DFT results

We ran LAK on r2SCAN geometries on a Zn atom (bonded to 4 O; 3.87 Å from the defect) at an O vacancy holding one H (charge +1; as H on metal; the missing O was bonded to 2 In and 2 Zn; nearest metals Zn at 2.2 Å, In at 2.2 Å, Zn at 2.6 Å, Zn at 2.6 Å and In at 2.7 Å) in amorphous mixed oxide of indium, gallium and zinc in the atomic proportions 5:1:6 (remark: such values missed their lab check; a learned potential made the glass) and found that its quadrupole coupling C_Q of ⁶⁷Zn is -12.5 MHz.
We ran harmonic transition-state theory on optB88-vdW//rev-vdW-DF2 on the reaction SiI3OH* → SiI3* + OH* on Si-terminated tetragonal MoSi2(112) (remark: the same calculation in rev-vdW-DF2 missed its lab check on barriers; only an estimate, as no saddle converged; further bonds break past the saddle) and found that its log10 of the forward rate constant in s⁻¹ (200 °C) is 12.7, its log10 of the forward rate constant in s⁻¹ (300 °C) is 12.8, its log10 of the forward rate constant in s⁻¹ (400 °C) is 12.9, its log10 of the backward rate constant in s⁻¹ (300 °C, per site at unit coverages) is 1.1 and its log10 of the reaction probability per collision from the gas (300 °C) is 0.0.
We ran DD-r2SCAN on a defect pair of an interstitial hydrogen atom and substitutional carbon on the arsenic site in cubic boron arsenide (in its lowest form at each charge) (remark: not checked against measurements) and found that its lowest principal value of the elastic dipole (positive if it expands the crystal) (charge 0) is -12.1 eV, its middle principal value of the elastic dipole (positive if it expands the crystal) (charge 0) is -12.1 eV and its highest principal value of the elastic dipole (positive if it expands the crystal) (charge 0) is 1.1 eV.
We ran RPBE//r2SCAN+rVV10 on the reaction O-H* + SiH2(NEt2)2 → O-SiH2(NEt2)* + HNEt2 (first ligand exchange) on amorphous SiO2 with 4.1 OH per nm² (1.45 nm² cell) (remark: not checked against measurements; one patch of a glass that a learned potential made; the by-product is still bonded) and found that its reaction energy (from the separated reactants to the adsorbed products, before desorption) is 0.13 eV and its desorption energy of the gaseous product is -0.76 eV.
When an isolated pair of neutral N and Mg atoms (lowest electronic state found, spin-unrestricted) is calculated with scalar-relativistic PBE0 (remark: unlike r2SCAN's), the net number of unpaired spins (1.8 Å apart) is 3.
We ran PBEsol + harmonic transition-state theory on rescaled r2SCAN geometries and vibrations on bromine diffusing interstitially in ruthenium metal (space group P6_3/mmc, hexagonal) (in the slowest direction, along [001]) (remark: not checked against measurements; the small cell strains the interstitial, raising its energy; the small cell strains the saddle, raising its energy; most of the impurity would be trapped at vacancies, so a measured diffusivity would be lower) and found that its log10 of the diffusivity in m²/s (100 °C) is -19.1, its log10 of the diffusivity in m²/s (400 °C) is -13.3, its log10 of the diffusivity in m²/s (800 °C) is -10.6, its activation energy of diffusion (Arrhenius slope at 400 °C) is 0.96 eV and its log10 of the diffusion prefactor D0 in m²/s (400 °C) is -6.1.
We ran r2SCAN+rVV10 on a surface Ru atom (bonded to 6 Al and 4 Ru, and to Sn of the adsorbate; level with the adsorbate-free surface's top heavy atom) beside reacted SnCl4 (split into Cl2Sn (on Ru) and 2 × Cl (on Al and Ru)) on bare, unpassivated (110) RuAl (coverage 1.00 per nm²) (remark: other products may be lower) and found that its shortest bond length Ru-Al is 2.51 Å, its longest bond length Ru-Al is 2.61 Å, its shortest bond length Ru-Ru is 2.92 Å, its longest bond length Ru-Ru is 3.06 Å and its bond length Ru-Sn (to the adsorbate) is 2.50 Å.
We ran r2SCAN+rVV10//rev-vdW-DF2 on the surface reaction Al(CH3CH(CH2)CH3)(CH3)(ads) → Al(CH3CH(CH2)CH3)(ads) + CH3(ads) on the Al termination of Al3Ta(110) (remark: this method puts whole depositions too far uphill) and found that its reaction energy (each species adsorbed separately) is 0.38 eV.
When rutile TiO2 with 2 Sc_Ti and 1 V_O per 8-f.u. cell (lowest arrangement found, (101) film clamped to the lattice of RuO2, space group P1, the ideal rutile cell's axes) is calculated with PBEsol on r2SCAN+rVV10 geometries (remark: not checked against measurements), the mean Born effective charge of O along a is -2.82 e, the mean Born effective charge of O along b is -2.71 e and the mean Born effective charge of O along c is -3.12 e.
We ran ωB97M-V//ωB97X-D3(BJ) on the gas-phase reaction SiHCl3 + N2H4 → SiHCl2NHNH2 + HCl and found that its Eckart tunneling factor at the highest transition state (100 °C) is 1, its Eckart tunneling factor at the highest transition state (200 °C) is 1, its Eckart tunneling factor at the highest transition state (300 °C) is 1 and its Eckart tunneling factor at the highest transition state (400 °C) is 1.
When the SiClF2* → SiF2* + Cl* step on ruthenium/silicon-terminated CsCl-type RuSi(110) is calculated with rev-vdW-DF2, the Si-Cl distance in the transition state (breaking bond) is 2.77 Å, the magnitude of the transition state's imaginary frequency (rigid slab) is 89 cm-1, the net Bader charge on the adsorbate in the transition state is -0.20 e and the zero-point correction to the forward barrier is -0.02 eV.
When a surface Mo atom (bonded to H and 10 Mo, and to C and Ga of the adsorbate; 0.2 Å above the adsorbate-free surface's top heavy atom) beside reacted GaEt3 (split into C4H10Ga (on Mo) and C2H5 (on Mo)) on pristine Mo(110) (coverage 0.89 per nm²) is calculated with RPBE ΔSCF on r2SCAN+rVV10 geometries (remark: its lab check passed, but had no case like this; other products may be lower), the core-level Mo 3d5/2 binding energy (from the Fermi level, calibrated to one measured line) is 227.95 eV and the core-level Mo 3d5/2 binding-energy shift (relative to the substrate's own line) is 0.05 eV.
We ran transition-state theory on rev-vdW-DF2//r2SCAN+rVV10 on the reaction [C6H4N3]* + Hf(NMe2)4 → NMe2* + [C6H4N3]Hf(NMe2)3* (Hf(NMe2)4 = tetrakis(dimethylamido)hafnium) at a full inhibitor layer of benzotriazole (bound by benzotriazole → C6H4N3* + ½ H2; 4.7 per nm²) on bare Cu(111) surface (1.48 nm² cell, gas at 10 Pa) (remark: not checked against measurements; a structure isn't fully relaxed; from a constrained structure, not a true saddle; with estimated vibrations) and found that its log10 of the rate constant of the reaction from the adsorbed state in s⁻¹ (250 °C) is -43.5.
We ran r2SCAN+rVV10 on RuO4 adsorbed on a full inhibitor layer of butyltrihydroxysilane (bound by Si(nBu)(OH)3 + NH2* → SiC4H11O3* + NH3; 3.4 per nm²) on amorphous Si3N4 with 4.3 NH2 and 4.3 NH per nm² (1.16 nm² cell) (remark: not checked against measurements; one patch of a glass that a learned potential made; the slab has a lower form) and found that its molecular adsorption energy (negative if bound) is -0.44 eV.
We ran PBE0-D3(BJ)//ωB97X-D3(BJ) on the gas-phase dissociative electron attachment e⁻ + Hf(NMe2)3(OEt) → Hf(NMe2)2(OEt) + NMe2⁻ (remark: not checked against measurements) and found that its thermochemical threshold energy at 0 K is 3.51 eV.
When gaseous FCN (name: cyanogen fluoride) is calculated with PBE0-D3(BJ)//ωB97X-D3(BJ), the vertical ionization energy is 13.43 eV and the adiabatic ionization energy is 13.05 eV.
We ran transition-state theory on rev-vdW-DF2//r2SCAN+rVV10 on the reaction AsH3 → AsH2* + H* (with the H going to the surface's O) on amorphous HfO2 with 6.7 OH/nm² (1.19 nm² cell, gas at 10 Pa) (remark: this method missed its lab check on sticking probabilities; one patch of a glass that a learned potential made; other bonds change too) and found that its Arrhenius activation energy of the reaction from the adsorbed state (250 °C) is 0.72 eV, its log10 of the rate constant of the reaction from the adsorbed state in s⁻¹ (250 °C) is 4.8, its log10 of the reverse rate constant in s⁻¹ (250 °C) is 13.0 and its log10 of the forward rate per site in s⁻¹, ignoring the reverse reaction (250 °C) is -2.5.
We ran r2SCAN+rVV10//rev-vdW-DF2 on the reaction SiHOC(CF3)(CHC(CF3)(O))* → hfac* + SiH* on Rh(111) (hfac: hexafluoroacetylacetonate) (remark: not checked against measurements; the slab's lower magnetic state isn't used) and found that its reaction energy (each species adsorbed separately) is 0.23 eV.
When AlN (wurtzite), Mg content 8.33% and Zr content 8.33% of cation sites ((0001) film at -1% biaxial strain, one quasi-random Al40Mg4Zr4N48 cell) is calculated with r2SCAN meta-GGA (remark: not checked against measurements), the longitudinal sound speed along c at open circuit is 10.06 km/s.
We ran PBE0-D3(BJ) on the gas-phase reaction Ti(NEtMe)4 + H2S → Ti(NEtMe)3(SH) + HNEtMe (remark: not checked against measurements) and found that its reaction enthalpy at 298 K is -45.9 kJ/mol and its reaction entropy at 298 K and 1 bar is 28 J/(mol K).
We ran r2SCAN-D4/SMD//B3LYP-D4 on the cleavage of the Si-N bond in Si(NHSiH3)2(OH)-NHSiH3 (Si3N4 cluster model) by aqueous F⁻ in the presence of NH4⁺ (3 further explicit waters, etchant at 1 mol/L, its parts already together, associative path) (remark: this method missed its lab check) and found that its Gibbs energy of the reactant complex relative to the separated reactants (25 °C) is 10.6 kJ/mol, its Gibbs energy of the first transition state relative to the separated reactants (Si-F forms, 25 °C) is 77.3 kJ/mol, its Gibbs energy of the intermediate relative to the separated reactants (adduct, 25 °C) is 19.6 kJ/mol, its Gibbs energy of the second transition state relative to the separated reactants (Si-N breaks, 25 °C) is 20.1 kJ/mol and its Gibbs energy of the product complex relative to the separated reactants (25 °C) is -4.5 kJ/mol.
We ran ωB97M-V//ωB97X-D3(BJ) on gaseous AlMe2(OSiMe3) (name: dimethyl(trimethylsiloxo)aluminium) and found that its C 2p share of the orbital emptied by vertical ionization is 63 %, its O 2p share of the orbital emptied by vertical ionization is 22 %, its C 2s share of the orbital emptied by vertical ionization is 5 %, its H 1s share of the orbital emptied by vertical ionization is 4 % and its root-mean-square radius of the orbital emptied by vertical ionization is 2.4 Å.
We ran r2SCAN-D4//ωB97X-D3(BJ) on the gas-phase reaction Zn(CH3)2 + HCl → Zn(CH3)Cl + CH4 and found that its reaction enthalpy at 298 K is -160.7 kJ/mol.
When formation of the Br⁺ fragment ion from gaseous SiFClBr2⁺ by neutral loss of SiFClBr is calculated with ωB97M-V//ωB97X-D3(BJ) (remark: not checked against measurements), the dissociation energy at 0 K is 5.02 eV.